First-principles data

Compound & Symmetry & System & Method & Result \\
\hline
Ta2Al & - & (101) thin film, about 10 Å thick, with B for the outermost Al & v2-sregTM & DOS within ~0.2 eV of E_F 0.667 states/eV per atom \\
Zr3RuZn2 & P-3m1, No. 164 & Hg_Zn, 1 in 12 & PET-OMat-S (machine-learned potential) & substitution energy E_sub 0.61 eV \\